SiH3Br adsorbate on Mo3Si(110), Si-terminated
functional: optB88-vdW//rev-vdW-DF2
remark: the same calculation in rev-vdW-DF2 missed its lab check; some starts fell apart, so it may be short-lived
adsorption energy E_ads (negative = bound): -1.50 eV
ΔEf (vs. SiH4(g), HBr(g), H2(g)): -2.26 eV